DFT results

When the gas-phase dissociative ionization e⁻ + GeCl3(dmae) → GeCl3 + dmae⁺ (rearranged) + 2 e⁻ (dmae: 2-dimethylaminoethoxo) is calculated with PBE0-D3(BJ)//ωB97X-D3(BJ) (remark: not checked against measurements), the thermochemical threshold energy at 0 K is 8.55 eV. When the gas-phase dissociative electron attachment e⁻ + BCl3(NHMe2) → BCl3⁻ + HNMe2 is calculated with CCSD(T)//ωB97X-D3(BJ) (remark: not checked against measurements), the thermochemical threshold energy at 0 K is 0.93 eV. When a vacancy on the Ge sublattice (VGe) in rutile germania (No. 136) (charge -1, spin 1/2, about Cs symmetry, nucleus: Ge with 6 O at 1.85 to 1.93 Å, 2.7 Å from the atom with the most spin) is calculated with DD-PBE0 on HSE06 geometries (remark: the state is in doubt), the quadrupole coupling eQVzz/h of ⁷³Ge is 12.5 MHz and the net spin on the atom (in its Voronoi cell) is -0.001 electrons. We ran ωB97M-V//ωB97X-D3(BJ) on gaseous ZnCl(OAc) (name: (acetato)chlorozinc) and found that its change in the cation's energy on relaxing from the neutral's geometry (the cation is rearranged) is -0.65 eV. When W_ad on free-standing ML 2H-MoS₂ is calculated with rev-vdW-DF2, the most stable charge with Fermi level in mid gap is 0.00 e. We ran DFT (PBEsol) on wurtzite Al₀.₈₃Sc₀.₁₇N doped with 8.33% In on the cation sites (zero pressure, one Al₃₆Sc₈In₄N₄₈ SQS, single-domain state) (remark: the same calculation in r2SCAN+rVV10 missed its lab check) and found that its piezoelectric constant d33 is 11.4 pm/V, its piezoelectric constant d31 is -4.5 pm/V, its piezoelectric constant d15 is -3.6 pm/V and its piezoelectric constant d33,f of a clamped film (along c) is 7.24 pm/V. We ran rev-vdW-DF2//r2SCAN+rVV10 on initially bare AlN(101̄0), after replacing 4.3 N per nm² by 3 Cl each (simulation cell with a 0.93 nm² cross-section parallel to the surface) (remark: a rebuilt layer, which a real surface needn't reach) and found that its shift of the vacuum level from the unmodified surface (against the potential deep in the slab) is 1.83 eV. When the reaction [C4H9S]* + Hf(NMe2)4 → NMe2* + [C4H9S]Hf(NMe2)3 (Hf(NMe2)4 = tetrakis(dimethylamido)hafnium) at a full inhibitor layer of butanethiol (bound by BuSH → C4H9S* + ½ H2; 5.9 per nm²), less one molecule per cell, on clean Mo(110) (10 Pa gas pressure, 1.54 nm² cell) is calculated with transition-state theory on optB88-vdW//r2SCAN+rVV10 (remark: not checked against measurements; from a constrained structure, not a true saddle; the final products' energy is unknown; with estimated vibrations), the log10 of the net rate per site in s⁻¹, ignoring competing reactions (150 °C) is -58.5, the log10 of the net rate per site in s⁻¹, ignoring competing reactions (250 °C) is -48.5 and the log10 of the net rate per site in s⁻¹, ignoring competing reactions (350 °C) is -41.7.